Relaxed structures from a DFT study of N on Si's site near the interface of SiO2 on Si(001)

They can include metastable forms and reference structures, such as a clean host or a free molecule. Learned potentials proposed many of the starting structures, and made any amorphous part.

A periodic cell (H6NO86Si165, charge +1), relaxed in HSE06:
258
Lattice="12.1738 0 0 0 12.1738 0 -0.3008 0.1299 29.8115" pbc="T T T"
O 0.934 8.223 0.046
Si 9.387 11.319 0.121
O 3.811 1.381 0.281
O 5.659 6.442 0.368
Si 2.482 8.594 0.506
O 10.417 10.144 0.511
Si 2.29 0.813 0.572
Si 11.648 7.636 0.638
Si 5.248 2.056 0.696
Si 11.899 3.868 0.709
Si 7.286 6.721 0.715
Si 7.13 10.714 0.655
Si 4.148 5.884 0.785
Si 9.528 3.33 0.882
O 9.915 0.382 1
N 3.09 7.176 1.49
Si 2.413 10.803 1.683
Si 1.111 2.377 1.936
Si 12.111 5.834 1.948
Si 7.29 8.723 1.929
Si 10.943 9.452 1.914
Si 6.111 0.21 1.952
Si 4.713 3.924 2.041
Si 8.365 5.034 1.994
Si 9.665 1.448 2.219
Si 1.951 6.712 2.884
Si 0.564 10.427 3.147
Si 4.204 11.574 3.132
Si 2.91 3.127 3.29
Si 7.828 0.727 3.445
Si 6.622 4.303 3.361
Si 10.245 5.565 3.351
Si 9.117 9.149 3.383
Si 11.583 1.806 3.451
Si 5.797 8.175 3.595
Si 1.244 8.524 4.397
Si 3.56 1.227 4.546
Si 2.436 5.025 4.545
Si 10.889 3.713 4.673
Si 6.082 6.141 4.711
Si 9.713 7.352 4.745
Si 4.767 9.897 4.692
Si 8.482 11.012 4.684
Si -0.02 12.125 4.696
Si 7.215 2.525 4.772
Si 0.582 4.399 5.935
Si 11.63 7.966 5.938
Si 1.797 0.634 5.995
Si 5.348 1.852 5.997
Si 4.205 5.556 6.008
Si 2.94 9.156 5.958
Si 6.674 10.395 6.048
Si 10.31 11.582 6.044
Si 9.085 3.102 6.062
Si 7.903 6.758 6.103
Si 1.178 2.523 7.289
Si 6.005 0.058 7.379
Si 9.696 1.257 7.377
Si 4.788 3.697 7.351
Si 8.474 4.903 7.433
Si -0.027 6.157 7.354
Si 3.595 7.37 7.365
Si 7.247 8.571 7.426
Si 10.941 9.75 7.359
Si 2.369 10.985 7.353
Si 7.857 0.658 8.719
Si 11.534 1.908 8.69
Si 2.971 3.101 8.707
Si 6.613 4.288 8.737
Si 10.324 5.541 8.734
Si 1.78 6.743 8.732
Si 9.108 9.153 8.748
Si 0.554 10.409 8.735
Si 4.187 11.583 8.724
Si 5.414 7.949 8.758
Si -0.051 0.089 10.069
Si 3.574 1.262 10.059
Si 7.247 2.475 10.095
Si 10.93 3.708 10.09
Si 2.394 4.913 10.091
Si 6.007 6.102 10.12
Si 9.672 7.315 10.119
Si 1.146 8.566 10.073
Si 4.805 9.78 10.096
Si 8.473 11.009 10.07
Si 5.403 1.856 11.421
Si 9.082 3.118 11.44
Si 11.506 7.94 11.442
Si 2.969 9.149 11.424
Si 6.639 10.407 11.428
Si 10.288 11.654 11.423
Si 1.762 0.675 11.452
Si 0.594 4.289 11.457
Si 4.187 5.503 11.503
Si 7.841 6.686 11.485
Si 10.854 9.789 12.736
Si 2.348 10.976 12.742
Si 6.014 0.058 12.799
Si 9.691 1.311 12.8
Si 4.815 3.643 12.833
Si -0.016 6.111 12.792
Si 3.545 7.354 12.832
Si 7.205 8.559 12.755
Si 1.206 2.491 12.873
Si 8.459 4.87 12.899
Si 7.837 0.759 14.142
Si 5.39 7.987 14.134
Si 9.005 9.218 14.082
Si 0.519 10.331 14.065
Si 4.157 11.564 14.104
Si 11.511 1.909 14.186
Si 10.369 5.516 14.163
Si 1.752 6.699 14.232
Si 3.062 3.015 14.278
Si 6.587 4.226 14.261
Si 9.724 7.416 15.393
Si 8.377 11.074 15.414
Si -0.085 12.157 15.392
Si 5.98 6.17 15.46
Si 1.065 8.547 15.535
Si 4.783 9.789 15.515
Si 3.607 1.099 15.615
Si 10.932 3.713 15.613
Si 2.505 4.896 15.593
Si 7.147 2.391 15.741
Si 7.948 6.606 16.615
Si 10.295 11.439 16.692
Si 1.789 0.093 16.787
Si 2.85 9.343 16.799
Si 6.444 10.928 16.754
Si 8.892 3.564 16.862
Si 0.682 4.314 16.922
Si 11.256 8.459 16.851
Si 5.536 1.04 17.016
Si 4.318 5.566 16.993
O 8.308 5.08 17.074
O 10.752 9.958 17.21
O 2.343 10.812 17.291
O 0.375 5.752 17.611
H 4.816 4.331 17.667
H 10.055 0.146 17.864
O 7.846 7.633 17.874
O 3.095 8.401 18.13
O 6.866 10.144 18.142
O 1.274 0.747 18.182
O 1.052 3.322 18.161
O 9.213 3.123 18.403
O 11.328 7.834 18.352
Si 4.154 7.275 18.65
Si 11.68 6.345 18.835
Si 7.025 8.669 18.793
Si 1.577 2.072 19.036
O 10.337 5.481 19.004
O 5.546 8.045 18.958
Si 4.585 1.314 19.249
O 3.185 2.172 19.247
Si 9.648 4.147 19.591
O 4.277 12.002 19.854
O 3.717 6.678 20.121
O 0.383 6.357 20.168
O 7.83 8.821 20.18
O 5.59 2.08 20.261
O 0.759 1.955 20.428
O 10.751 3.4 20.462
O 8.381 4.599 20.456
H 2.09 11.011 20.671
O 6.059 5.693 20.804
O 10.556 0.863 21.125
O 7.963 1.446 21.149
H 2.415 7.951 21.076
O 8.675 11.134 21.148
Si 3.436 11.365 21.114
Si 11.51 2.181 21.164
Si 4.682 6.299 21.393
Si 7.25 4.896 21.543
Si 8.093 9.676 21.526
Si 6.516 2 21.584
Si 9.093 0.419 21.673
Si 0.532 6.966 21.651
O 1.717 8.053 21.728
O 4.183 10.05 21.686
O 11.334 7.685 22.076
O 6.696 3.502 22.154
O 5.004 7.641 22.223
O 3.358 0.29 22.303
O 4.008 5.153 22.315
O 6.69 9.746 22.313
O 9.175 9.014 22.5
O 0.786 5.694 22.616
Si 5.2 9.201 22.594
O 5.84 1.072 22.74
O 11.744 2.645 22.695
O 7.754 5.818 22.776
O 9.938 4.562 23.217
Si 10.372 8.244 23.226
O 9.067 0.492 23.289
Si 4.318 1.079 23.326
O 3.846 2.621 23.306
Si 3.852 4.194 23.613
Si 10.988 3.507 23.836
Si 8.934 5.651 23.866
O 9.726 7.033 24.091
Si 1.059 5.327 24.153
O 11.225 9.172 24.249
O 4.942 9.381 24.194
O 2.442 4.538 24.302
O 11.325 0.246 24.523
Si 9.867 0.929 24.61
O -0.099 4.33 24.702
O 5.002 4.491 24.721
O 4.228 0.357 24.793
O 10.104 2.517 24.751
O 1.101 6.693 25.002
O 1.701 11.896 25.104
O 4.749 7.021 25.176
O 8.368 5.153 25.289
Si 5.382 8.477 25.464
O 7.007 8.496 25.619
Si 0.213 12.129 25.689
O 9.052 0.463 25.905
Si 4.891 5.59 25.9
Si 11.121 9.37 25.859
Si 3.087 12.183 25.899
O 9.532 9.397 26.134
O 11.853 10.737 26.363
Si 1.055 7.351 26.47
O 0.33 1.3 26.633
O 11.809 8.116 26.638
O 2.206 8.483 26.586
Si 8.01 9.276 26.626
Si 7.709 5.079 26.748
O 2.926 1.338 26.824
O 3.648 5.218 26.847
O 6.23 5.717 26.785
O 7.428 10.775 26.818
O 4.781 8.935 26.901
O 3.256 10.94 26.945
O 7.456 3.546 27.171
Si 8.26 12.11 27.182
Si 3.297 9.37 27.372
Si 1.575 1.889 27.529
O 1.281 6.139 27.539
O 1.782 3.506 27.743
O 7.248 1.039 27.776
O 8.638 5.887 27.81
Si 2.42 5.016 27.862
O 8.065 8.5 28.044
Si 7.255 2.528 28.393
O 9.309 11.749 28.361
Si 8.595 7.177 28.81
O 1.281 1.131 28.936
O 3.077 9.043 28.972
H -0.2 4.231 29.106
O 5.854 2.653 29.219
H 6.047 10.527 29.245
O 3.02 5.361 29.34
O 8.509 2.812 29.365
O 10.11 7.434 29.395

A periodic cell (H6NO86Si165, net moment 1 μB), relaxed in HSE06:
258
Lattice="12.1738 0 0 0 12.1738 0 -0.3008 0.1299 29.8115" pbc="T T T"
O 0.902 8.245 0.025
Si 9.371 11.303 0.141
O 3.814 1.384 0.286
O 5.65 6.44 0.355
Si 2.455 8.584 0.497
O 10.437 10.159 0.526
Si 2.297 0.806 0.586
Si 11.632 7.65 0.648
Si 5.252 2.051 0.717
Si 11.895 3.869 0.722
Si 7.273 6.742 0.732
Si 7.123 10.674 0.686
Si 4.143 5.882 0.783
Si 9.523 3.336 0.898
O 9.886 0.393 0.992
N 3.028 7.144 1.436
Si 2.427 10.794 1.694
Si 1.114 2.375 1.944
Si 10.943 9.46 1.939
Si 6.111 0.196 1.964
Si 4.716 3.929 2.049
Si 8.35 5.039 2
Si 12.101 5.841 1.952
Si 7.252 8.705 1.998
Si 9.655 1.447 2.225
Si 1.947 6.711 2.875
Si 0.574 10.424 3.15
Si 4.215 11.552 3.159
Si 2.914 3.126 3.298
Si 6.611 4.322 3.387
Si 10.235 5.571 3.355
Si 9.103 9.144 3.368
Si 7.826 0.721 3.458
Si 11.581 1.801 3.452
Si 5.548 8.083 3.45
Si 1.261 8.524 4.401
Si 2.445 5.032 4.543
Si 3.571 1.223 4.55
Si 10.89 3.715 4.67
Si 6.091 6.186 4.708
Si 9.709 7.36 4.75
Si 4.816 9.867 4.699
Si 8.48 11 4.691
Si -0.014 12.124 4.7
Si 7.216 2.53 4.773
Si 0.587 4.404 5.93
Si 11.633 7.968 5.931
Si 2.964 9.174 5.948
Si 1.804 0.637 5.998
Si 5.356 1.855 6.006
Si 4.227 5.56 5.997
Si 10.31 11.582 6.042
Si 9.088 3.107 6.065
Si 7.894 6.749 6.098
Si 6.657 10.415 6.057
Si 1.186 2.53 7.287
Si 4.793 3.706 7.349
Si 6.026 0.068 7.392
Si 9.703 1.261 7.377
Si 8.488 4.915 7.434
Si -0.021 6.162 7.352
Si 3.602 7.376 7.354
Si 7.255 8.578 7.415
Si 10.95 9.752 7.358
Si 2.379 10.986 7.354
Si 7.866 0.674 8.73
Si 11.541 1.913 8.688
Si 2.98 3.105 8.707
Si 6.624 4.295 8.733
Si 10.335 5.541 8.737
Si 1.791 6.749 8.724
Si 5.422 7.954 8.749
Si 9.111 9.157 8.741
Si 0.562 10.414 8.734
Si 4.197 11.592 8.723
Si -0.045 0.093 10.068
Si 3.579 1.266 10.06
Si 7.258 2.489 10.101
Si 10.941 3.713 10.093
Si 2.4 4.919 10.088
Si 6.013 6.108 10.114
Si 9.68 7.321 10.115
Si 1.153 8.569 10.069
Si 4.811 9.784 10.09
Si 8.481 11.013 10.067
Si 5.41 1.862 11.42
Si 9.092 3.128 11.444
Si 11.513 7.944 11.439
Si 2.976 9.153 11.42
Si 6.645 10.412 11.424
Si 10.294 11.658 11.422
Si 1.768 0.68 11.452
Si 0.604 4.293 11.459
Si 4.195 5.508 11.499
Si 7.847 6.692 11.481
Si 10.861 9.793 12.735
Si 2.353 10.978 12.74
Si 6.02 0.062 12.796
Si 9.697 1.316 12.799
Si 4.821 3.648 12.831
Si -0.01 6.116 12.79
Si 3.552 7.359 12.829
Si 7.212 8.564 12.752
Si 1.212 2.495 12.874
Si 8.468 4.879 12.9
Si 7.842 0.762 14.141
Si 5.396 7.992 14.131
Si 9.011 9.222 14.079
Si 0.525 10.334 14.064
Si 4.163 11.567 14.102
Si 11.516 1.913 14.186
Si 10.377 5.523 14.164
Si 1.758 6.704 14.23
Si 3.069 3.02 14.278
Si 6.594 4.231 14.258
Si 9.73 7.422 15.394
Si 8.383 11.077 15.413
Si -0.08 12.16 15.391
Si 5.986 6.174 15.458
Si 1.07 8.552 15.535
Si 4.788 9.792 15.514
Si 3.611 1.102 15.614
Si 10.937 3.717 15.613
Si 2.508 4.9 15.592
Si 7.152 2.396 15.738
Si 7.953 6.609 16.613
Si 10.301 11.442 16.691
Si 1.794 0.096 16.785
Si 2.854 9.348 16.798
Si 6.448 10.93 16.752
Si 8.896 3.568 16.859
Si 0.686 4.315 16.921
Si 11.26 8.464 16.851
Si 5.541 1.042 17.012
Si 4.323 5.571 16.989
O 8.315 5.084 17.079
O 10.759 9.963 17.218
O 2.348 10.817 17.296
O 0.377 5.752 17.615
H 4.82 4.339 17.67
H 10.059 0.149 17.864
O 7.848 7.634 17.876
O 3.099 8.408 18.133
O 6.869 10.147 18.145
O 1.277 0.748 18.183
O 1.058 3.326 18.165
O 9.214 3.126 18.403
O 11.331 7.836 18.354
Si 4.157 7.278 18.645
Si 11.681 6.347 18.835
Si 7.028 8.671 18.792
Si 1.58 2.073 19.036
O 10.337 5.485 19.01
O 5.549 8.047 18.963
Si 4.59 1.313 19.243
O 3.188 2.17 19.253
Si 9.649 4.148 19.591
O 4.283 12 19.85
O 3.719 6.677 20.116
O 0.382 6.357 20.17
O 7.832 8.821 20.18
O 5.595 2.077 20.258
O 0.759 1.955 20.428
O 10.751 3.397 20.462
O 8.384 4.597 20.46
H 2.092 11.011 20.659
O 6.061 5.69 20.805
O 10.557 0.862 21.129
H 2.41 7.945 21.076
Si 3.438 11.363 21.106
O 7.965 1.441 21.154
Si 11.511 2.181 21.165
O 8.681 11.13 21.154
Si 4.682 6.298 21.388
Si 7.251 4.892 21.546
Si 8.092 9.673 21.528
Si 6.516 1.996 21.584
Si 9.096 0.416 21.681
Si 0.527 6.964 21.653
O 1.715 8.048 21.73
O 4.181 10.048 21.681
O 11.329 7.686 22.074
O 6.696 3.497 22.153
O 5.006 7.64 22.216
O 3.356 0.289 22.294
O 4.004 5.152 22.306
O 6.686 9.749 22.308
O 9.167 9.005 22.506
O 0.774 5.69 22.617
Si 5.197 9.2 22.591
O 5.838 1.067 22.736
O 11.743 2.644 22.696
O 7.752 5.813 22.781
O 9.93 4.553 23.221
Si 10.368 8.239 23.23
O 9.067 0.487 23.297
Si 4.314 1.076 23.322
O 3.846 2.619 23.293
Si 3.849 4.192 23.604
Si 10.984 3.5 23.841
Si 8.929 5.643 23.875
O 9.726 7.024 24.091
Si 1.053 5.322 24.154
O 4.938 9.379 24.189
O 2.435 4.528 24.286
O 11.221 9.167 24.25
O 11.326 0.241 24.526
Si 9.866 0.92 24.621
O -0.103 4.325 24.703
O 5 4.491 24.708
O 4.222 0.355 24.785
O 10.102 2.509 24.755
O 1.098 6.686 25.001
O 1.697 11.891 25.099
O 4.747 7.018 25.162
O 8.364 5.147 25.296
Si 5.378 8.473 25.462
O 7.001 8.498 25.613
Si 0.212 12.121 25.695
O 9.059 0.453 25.917
Si 4.886 5.588 25.891
Si 11.114 9.362 25.863
Si 3.083 12.179 25.896
O 9.525 9.392 26.128
O 11.852 10.728 26.362
Si 1.053 7.345 26.472
O 0.33 1.289 26.639
O 11.803 8.105 26.634
O 2.199 8.482 26.569
Si 8.003 9.275 26.629
O 2.924 1.333 26.818
Si 7.703 5.081 26.76
O 3.635 5.212 26.822
O 6.222 5.719 26.775
O 7.421 10.776 26.805
O 4.772 8.927 26.895
O 3.253 10.932 26.934
O 7.444 3.55 27.181
Si 8.256 12.105 27.195
Si 3.288 9.364 27.37
Si 1.576 1.88 27.538
O 1.285 6.135 27.538
O 1.778 3.499 27.73
O 7.252 1.046 27.773
O 8.629 5.897 27.811
Si 2.423 5.006 27.86
O 8.053 8.5 28.04
Si 7.255 2.53 28.408
O 9.293 11.726 28.373
Si 8.577 7.181 28.829
O 1.291 1.122 28.941
O 3.055 9.038 28.959
H -0.206 4.224 29.117
O 5.855 2.645 29.231
O 3.042 5.333 29.323
H 6.044 10.533 29.26
O 8.515 2.822 29.367
O 10.094 7.447 29.401

A periodic cell (H6NO86Si165, charge -1), relaxed in HSE06:
258
Lattice="12.1738 0 0 0 12.1738 0 -0.3008 0.1299 29.8115" pbc="T T T"
Si 9.341 11.281 0.171
O 3.817 1.393 0.296
O 5.64 6.43 0.326
Si 2.408 8.569 0.463
Si 2.307 0.799 0.601
O 10.448 10.177 0.554
Si 5.256 2.054 0.745
Si 11.897 3.881 0.74
Si 11.604 7.661 0.656
Si 7.106 10.624 0.743
Si 4.132 5.879 0.765
Si 7.243 6.769 0.765
Si 9.521 3.35 0.912
O 9.837 0.405 0.982
N 2.928 7.092 1.32
Si 2.438 10.775 1.703
Si 6.107 0.189 1.981
Si 1.12 2.378 1.951
Si 8.34 5.051 2.009
Si 12.112 5.859 1.961
Si 10.922 9.457 1.97
Si 4.722 3.947 2.062
Si 7.137 8.677 2.112
Si 9.643 1.45 2.229
Si 1.981 6.724 2.86
Si 0.579 10.413 3.157
Si 4.23 11.521 3.191
Si 2.924 3.127 3.307
Si 5.241 7.977 3.33
Si 11.58 1.798 3.449
Si 6.603 4.365 3.42
Si 10.237 5.584 3.354
Si 9.063 9.135 3.372
Si 7.822 0.727 3.475
Si 1.304 8.527 4.404
Si 2.467 5.048 4.537
Si 3.586 1.217 4.553
Si 10.898 3.723 4.665
Si 6.102 6.277 4.695
Si 4.88 9.805 4.686
Si 8.486 11.003 4.704
Si -0.001 12.125 4.702
Si 7.218 2.55 4.776
Si 9.721 7.372 4.761
Si 0.604 4.413 5.92
Si 11.659 7.975 5.922
Si 3.006 9.195 5.945
Si 1.817 0.643 6.001
Si 5.366 1.863 6.014
Si 4.263 5.575 5.985
Si 10.322 11.587 6.043
Si 9.097 3.115 6.065
Si 7.904 6.75 6.101
Si 6.662 10.424 6.066
Si 1.197 2.539 7.283
Si 4.802 3.72 7.346
Si -0.008 6.168 7.348
Si 3.614 7.381 7.346
Si 6.042 0.076 7.398
Si 9.714 1.268 7.376
Si 8.504 4.924 7.438
Si 7.274 8.586 7.416
Si 10.967 9.756 7.356
Si 2.394 10.991 7.356
Si 7.878 0.686 8.734
Si 11.553 1.922 8.687
Si 2.992 3.113 8.705
Si 6.636 4.301 8.732
Si 10.351 5.544 8.738
Si 1.806 6.755 8.72
Si 5.436 7.96 8.743
Si 9.126 9.164 8.742
Si 0.576 10.422 8.734
Si 4.209 11.602 8.725
Si -0.034 0.1 10.067
Si 3.591 1.275 10.06
Si 7.272 2.5 10.103
Si 10.957 3.719 10.095
Si 2.411 4.926 10.087
Si 6.026 6.116 10.111
Si 9.694 7.327 10.114
Si 1.165 8.573 10.067
Si 4.823 9.789 10.087
Si 8.495 11.022 10.067
Si 5.422 1.87 11.419
Si 9.105 3.137 11.446
Si 11.525 7.95 11.439
Si 2.988 9.159 11.417
Si 6.656 10.419 11.421
Si 10.305 11.667 11.422
Si 1.779 0.687 11.452
Si 0.618 4.298 11.46
Si 4.207 5.514 11.496
Si 7.86 6.699 11.479
Si 7.223 8.571 12.75
Si 10.872 9.799 12.733
Si 2.364 10.983 12.737
Si 6.03 0.068 12.794
Si 9.708 1.324 12.8
Si 4.832 3.655 12.83
Si 0.002 6.122 12.791
Si 3.563 7.364 12.828
Si 1.224 2.5 12.875
Si 8.481 4.887 12.9
Si 7.853 0.767 14.141
Si 5.407 7.997 14.128
Si 9.022 9.229 14.078
Si 0.536 10.34 14.063
Si 4.173 11.573 14.1
Si 11.527 1.918 14.187
Si 10.39 5.53 14.166
Si 1.77 6.71 14.23
Si 3.08 3.025 14.278
Si 6.605 4.237 14.255
Si 9.74 7.429 15.393
Si 8.393 11.082 15.415
Si -0.07 12.164 15.39
Si 5.998 6.179 15.454
Si 1.079 8.557 15.535
Si 4.797 9.797 15.512
Si 3.619 1.107 15.613
Si 10.946 3.721 15.614
Si 2.516 4.903 15.593
Si 7.162 2.403 15.736
Si 7.963 6.614 16.61
Si 10.311 11.446 16.691
Si 1.801 0.1 16.784
Si 2.863 9.355 16.795
Si 6.457 10.934 16.751
Si 8.904 3.574 16.859
Si 0.695 4.317 16.924
Si 11.269 8.47 16.85
Si 5.549 1.047 17.008
Si 4.333 5.576 16.984
O 8.327 5.091 17.086
O 10.77 9.968 17.225
O 2.357 10.823 17.299
O 0.383 5.752 17.621
H 4.83 4.35 17.676
H 10.071 0.153 17.864
O 7.856 7.639 17.875
O 3.108 8.416 18.133
O 6.875 10.152 18.148
O 1.28 0.75 18.185
O 1.065 3.33 18.174
O 9.219 3.13 18.406
O 11.335 7.838 18.355
Si 4.164 7.283 18.637
Si 11.686 6.351 18.837
Si 7.034 8.674 18.79
Si 1.583 2.073 19.04
O 10.344 5.487 19.023
O 5.556 8.049 18.964
Si 4.595 1.31 19.235
O 3.191 2.166 19.26
Si 9.652 4.149 19.595
O 4.291 11.995 19.84
O 3.723 6.677 20.106
O 0.389 6.367 20.172
O 7.839 8.819 20.179
O 5.601 2.071 20.253
O 0.758 1.953 20.432
O 10.75 3.393 20.467
O 8.389 4.598 20.467
H 2.095 11.006 20.638
O 6.064 5.684 20.805
O 10.557 0.856 21.139
H 2.405 7.938 21.084
Si 3.439 11.357 21.09
O 7.967 1.432 21.159
Si 11.51 2.176 21.171
O 8.688 11.123 21.162
Si 4.682 6.295 21.379
Si 8.09 9.668 21.53
Si 6.516 1.988 21.582
Si 7.252 4.888 21.551
Si 9.097 0.409 21.693
Si 0.52 6.961 21.66
O 4.175 10.04 21.669
O 1.722 8.03 21.753
O 11.325 7.696 22.071
O 6.697 3.49 22.151
O 5.008 7.636 22.207
O 3.352 0.282 22.278
O 3.993 5.148 22.286
O 6.679 9.752 22.298
O 9.153 8.991 22.514
O 0.742 5.68 22.619
Si 5.192 9.196 22.584
O 5.834 1.058 22.729
O 11.737 2.638 22.703
O 7.746 5.804 22.791
O 9.915 4.536 23.233
Si 10.362 8.232 23.235
O 9.061 0.478 23.307
Si 4.308 1.07 23.308
O 3.843 2.614 23.266
Si 3.84 4.185 23.585
Si 10.973 3.486 23.851
Si 8.921 5.632 23.89
O 9.729 7.009 24.089
Si 1.039 5.307 24.153
O 4.932 9.377 24.178
O 2.42 4.51 24.257
O 11.21 9.161 24.255
O 11.318 0.228 24.53
Si 9.859 0.904 24.638
O -0.113 4.31 24.71
O 4.992 4.488 24.683
O 4.21 0.353 24.769
O 10.094 2.494 24.764
O 1.088 6.668 25
O 4.744 7.014 25.136
O 1.686 11.887 25.087
O 8.358 5.148 25.313
Si 5.37 8.468 25.453
O 6.993 8.498 25.606
Si 0.205 12.108 25.7
O 9.062 0.437 25.936
Si 4.873 5.584 25.87
Si 11.101 9.35 25.871
Si 3.073 12.175 25.884
O 9.513 9.384 26.131
O 11.848 10.713 26.363
Si 1.046 7.334 26.47
O 2.186 8.48 26.532
O 0.324 1.27 26.648
O 11.792 8.088 26.628
Si 7.987 9.275 26.634
O 2.917 1.328 26.804
Si 7.686 5.085 26.778
O 3.607 5.203 26.773
O 6.202 5.715 26.76
O 7.403 10.778 26.791
O 4.754 8.915 26.881
O 3.247 10.924 26.909
O 7.428 3.554 27.191
Si 8.243 12.095 27.213
Si 3.268 9.357 27.35
Si 1.573 1.868 27.543
O 1.29 6.133 27.541
O 1.765 3.489 27.706
O 7.255 1.054 27.776
Si 2.423 4.99 27.848
O 8.595 5.911 27.828
O 8.027 8.505 28.043
Si 7.256 2.534 28.427
O 9.26 11.688 28.393
O 1.306 1.112 28.946
Si 8.54 7.193 28.859
O 3.013 9.036 28.927
H -0.206 4.222 29.131
O 5.86 2.64 29.249
O 3.081 5.28 29.29
H 6.031 10.515 29.305
O 8.523 2.839 29.368
O 10.063 7.459 29.411
O 0.54 8.421 29.804
